Calculated properties

HSE03 run on ScHf2Al9 (space group P4/mmm), neutral Hf on the Al site (site 3 of 4), supercell of 24 atoms finished: density of states within about 0.4 eV of the Fermi level = 0.324 states/eV per atom